Within rev-vdW-DF2//r²SCAN+rVV10, MeCHO adsorbed on amorphous SiO2 with 4.1 Si-CH3 per nm² (non-dissociative adsorption, θ = 0.69 nm⁻²) (remark: not checked against measurements; one small patch, and a learned potential made the glass; at best metastable, as a reacted form is lower in r2SCAN+rVV10) is found to have a ΔE_ads (negative means binding) of -0.45 eV.